{"formula": "rutile titanium dioxide", "sg": "P4_2/mnm, No. 136", "case": "Nb substitutional on Ti", "xc": "HSE", "remark": "sensitive to the host's soft mode; shallow levels aren't counted", "highest stable charge [e]": 1, "lowest stable charge [e]": 0}
{"formula": "zinc selenide", "case": "zinc–selenium divacancy (v_Zn–v_Se)", "xc": "HSE", "remark": "the host may rearrange around v_Se–v_Zn(+2); shallow levels aren't counted", "highest stable charge [e]": 2}
{"formula": "aluminum nitride", "case": "Y-Ca pair (Y_Al–Ca_Al)", "xc": "HSE", "remark": "shallow levels aren't counted", "highest stable charge [e]": 1, "lowest stable charge [e]": -1}
{"formula": "alpha-tin monoxide", "case": "Ga-Ga pair (Ga_Sn–Ga_Sn)", "xc": "HSE", "remark": "shallow levels aren't counted", "highest stable charge [e]": 2, "lowest stable charge [e]": -2}
{"formula": "gallium nitride", "case": "vacancy-Si pair (v_N–Si_Ga)", "xc": "HSE", "remark": "Si_Ga–v_N(+4) may not be converged; shallow levels aren't counted", "highest stable charge [e]": 4}
{"formula": "monoclinic HfO2", "sg": "P21/c", "case": "La on Hf's site next to a vacancy of O", "xc": "HSE", "remark": "shallow levels aren't counted", "highest stable charge [e]": 2, "lowest stable charge [e]": -2}
{"formula": "4H-silicon carbide", "case": "O-Ga pair (O_i–Ga_Si)", "xc": "HSE", "remark": "shallow levels aren't counted", "highest stable charge [e]": 1, "lowest stable charge [e]": -3}
{"formula": "baddeleyite (zirconia)", "case": "F-Ca pair (F_i–Ca_Zr)", "xc": "HSE", "remark": "Ca_Zr–F_i(-1) can rearrange into a lower defect; the host may rearrange around Ca_Zr–F_i(-1); Ca_Zr–F_i can rearrange into a lower defect; shallow levels aren't counted", "highest stable charge [e]": -1}
{"formula": "ordered Hf0.5Zr0.5O2", "sg": "Pc, No. 7", "case": "vacancy-Ta pair (v_Zr–Ta_Hf), atomically ordered alloy", "xc": "HSE", "remark": "Ta_Hf–v_Zr(+1) can rearrange into a lower defect; the host may rearrange around Ta_Hf–v_Zr(+1); Ta_Hf–v_Zr can rearrange into a lower defect; shallow levels aren't counted", "highest stable charge [e]": 1}
{"formula": "diamond cubic Si", "sg": "Fd-3m", "case": "Sn on Si's site next to interstitial Si", "xc": "HSE", "remark": "shallow levels aren't counted", "highest stable charge [e]": 2, "lowest stable charge [e]": -1}
{"formula": "alpha-alumina", "sg": "R-3c, No. 167", "case": "O-H pair (O_i–H_i)", "xc": "HSE", "remark": "the host may rearrange around H_i–O_i(+3); shallow levels aren't counted", "highest stable charge [e]": 3}
{"formula": "bixbyite yttrium oxide", "case": "Si-F pair (Si_Y–F_O)", "xc": "HSE", "remark": "shallow levels aren't counted", "highest stable charge [e]": 3, "lowest stable charge [e]": -2}
{"formula": "alpha-quartz germanium dioxide", "sg": "P3_121, No. 152", "case": "vacancy-Al pair (v_O–Al_Ge)", "xc": "HSE", "remark": "a lower state of Al_Ge–v_O(+2) may be missing; shallow levels aren't counted", "highest stable charge [e]": 2}
{"formula": "diamond-cubic Ge", "sg": "Fd-3m", "case": "N on Ge's site", "xc": "HSE", "remark": "shallow levels aren't counted", "highest stable charge [e]": 1, "lowest stable charge [e]": -1}
{"formula": "C-type scandium oxide", "case": "N-F pair (N_O–F_O)", "xc": "HSE", "remark": "the host may rearrange around F_O–N_O(+5); shallow levels aren't counted", "highest stable charge [e]": 5}
{"formula": "alpha-quartz SiO2", "sg": "P3221", "case": "Al on Si's site", "xc": "HSE", "remark": "shallow levels aren't counted", "highest stable charge [e]": 1, "lowest stable charge [e]": -1}